- Sn2NiCu5 (#139): r2SCAN (remark: doubtful) alloy formation enthalpy from the Pm-3m parent compounds Ni3Sn and Cu3Sn -1.885 meV/atom